First-principles data

At the HSE06+D3 level, Zn2TeSe (space group I-42d) shows an atomic volume of 25 Å³/atom.